Simulation summary

According to DFT (r2SCAN), Zn3BeSe4 [P-43m] has a density of 5.09 g/cm³, an energy above competing phases of 17 meV/atom and a cohesive energy of 3.15 eV/atom.
At the r2SCAN+rVV10 level, a neutral Sm vacancy in Na3SmCl6 [R3] (remark: 4f moments left out) shows a change of the net moment by a vacancy of 1 μB.
According to r2SCAN+rVV10, příbramite (CuSbSe2) [Pnma] has an exfoliation energy of 45.1 meV/Å² and an exfoliation energy without the dispersion term of 26.1 meV/Å².
At the DFT (r2SCAN) level, CuIn5S8 [F-43m] shows a bulk modulus of 76 GPa.
At the DFT (r2SCAN) level, CaAl2Se2S2 [Fddd] shows a volume of 23.6 Å³ per atom.
According to DFT (r2SCAN), the Sc2RuRh (110) surface [Fm-3m] has a work function of 4.06 eV.
At the hybrid DFT (HSE06) level, double perovskite Sr2YSbO6 shows a complexity factor of the electrons in HSE06 of 1, an electron mass in HSE06, in the lightest direction of 0.41 mₑ, an electron mass in HSE06, in the heaviest direction of 0.43 mₑ, a least vertical distance from the electrons' band to the next, near its edge, in HSE06 of 0.20 eV, an assured complexity factor of the electrons in HSE06 of 1 and an assured density-of-states mass of the electrons in HSE06 of 0.41 mₑ.
At the DFT (r2SCAN) level, the (10-14) surface of MgZr(BO3)2 [R-3] shows an adsorption energy of whole H2 in r2SCAN of -0.16 eV.
According to DFT (r2SCAN), AgIn3As2Te2 [P-4m2] has a formation energy of -0.37 eV per atom.
At the DFT (r2SCAN) level, EuMgPd [Pnma] shows a density of 6.68 g/cm³, an energy above competing phases of -28 meV/atom, a cohesive energy of 3.26 eV/atom and a states at Fermi level of 0.59 per eV per atom.
According to DFT (r2SCAN), Sc4Ga3Si [Pmm2] has a shear modulus of 57 GPa and a Young's modulus of 141 GPa.
According to hybrid DFT (HSE06), La2SnO5 [Pnma] has a calculated least direct gap of 4.51 eV, a density of 6.44 g/cm³ and an energy above competing phases of 52 meV/atom.
According to DFT (r2SCAN), stannite CuZn2InS4 [I-42m] has a volume of 20.4 Å³ per atom.
According to r2SCAN+rVV10, Li(NH3)I [Cmc21] has a formation energy of -0.76 eV per atom.
According to DFT (r2SCAN), the Ta2V3C4 (101) surface [C2/m] has a work function of 3.67 eV.
According to r2SCANh, FeTi15S32 [Cm] (remark: the magnetic order is undecided) has a largest atomic moment of 3.52 μB and a magnetisation of 0.05 T.